1. Nd2Pt3P in #69: r2SCAN mass density 11.80 g/cc, formation energy with respect to competing phases 36 meV atom⁻¹, total density of states (TDOS) at EF 0.30 per eV per atom
2. Y6CoBi2 in #44: r²SCAN+rVV10 mass density 6.71 g/cc, formation energy with respect to competing phases 13 meV atom⁻¹, cohesive energy Ec 4.58 eV/atom, total density of states (TDOS) at EF 0.47 per eV per atom
3. Sc4SiTe3 in P2/c: r²SCAN+rVV10 mass density 5.07 g/cc, formation energy with respect to competing phases 4 meV atom⁻¹, cohesive energy Ec 4.88 eV/atom, total density of states (TDOS) at EF 0.45 per eV per atom
4. AgIn5Se8 in #111: r²SCAN+rVV10 mass density 5.50 g/cc, formation energy with respect to competing phases 5 meV atom⁻¹, cohesive energy Ec 3.33 eV/atom
5. Ta5Nb5Mo2 in #123: r2SCAN mass density 12.31 g/cc, formation energy with respect to competing phases 14 meV atom⁻¹, cohesive energy Ec 7.00 eV/atom, total density of states (TDOS) at EF 1.13 per eV per atom
6. Sc4TiNi5 in #123: r2SCAN mass density 5.71 g/cc, formation energy with respect to competing phases 21 meV atom⁻¹, cohesive energy Ec 4.85 eV/atom, total density of states (TDOS) at EF 0.78 per eV per atom
7. Sm5Zn in #12: r2SCAN mass density 7.37 g/cc, total density of states (TDOS) at EF 1.13 per eV per atom
8. gamma-TiCu: r2SCAN mass density 6.53 g/cc, formation energy with respect to competing phases -9 meV atom⁻¹, total density of states (TDOS) at EF 0.59 per eV per atom; vs observed: TiCu (amorphous): density 6.25 g/cm³
9. wurtzite-stannite Cu2ZnGeTe4: r2SCAN mass density 5.93 g/cc, formation energy with respect to competing phases 18 meV atom⁻¹, cohesive energy Ec 3.00 eV/atom; vs observed: Cu2ZnGeTe4 (stannite, I-42m): density 6.067 g/cm³ (300 K, X-ray)
10. MgB2O4 in C2/c: r2SCAN mass density 3.34 g/cc, formation energy with respect to competing phases 41 meV atom⁻¹, cohesive energy Ec 6.33 eV/atom
11. HfZr2C3 in #164: r2SCAN mass density 8.53 g/cc, formation energy with respect to competing phases 3 meV atom⁻¹, cohesive energy Ec 7.79 eV/atom, total density of states (TDOS) at EF 0.13 per eV per atom
12. mullite-type Bi2Al4O9: r2SCAN mass density 6.21 g/cc, formation energy with respect to competing phases -27 meV atom⁻¹, cohesive energy Ec 5.63 eV/atom; vs observed: density 6.12 g/cm³
13. Li3Cu2Al3 in #160: r2SCAN mass density 3.57 g/cc, formation energy with respect to competing phases 11 meV atom⁻¹, cohesive energy Ec 3.15 eV/atom, total density of states (TDOS) at EF 0.21 per eV per atom
14. Ba3ScTe5 in #193: r²SCAN+rVV10 mass density 5.89 g/cc, formation energy with respect to competing phases 0 meV atom⁻¹, cohesive energy Ec 4.41 eV/atom, total density of states (TDOS) at EF 0.19 per eV per atom
15. Ta2SiC in #194: r2SCAN mass density 12.17 g/cc, formation energy with respect to competing phases 68 meV atom⁻¹, cohesive energy Ec 7.62 eV/atom, total density of states (TDOS) at EF 0.28 per eV per atom
16. AlCl3 in #12: r²SCAN+rVV10 mass density 1.98 g/cc, formation energy with respect to competing phases 71 meV atom⁻¹, cohesive energy Ec 3.70 eV/atom; vs observed: AlCl3 (D015, C2/m): density 2.44 g/cm³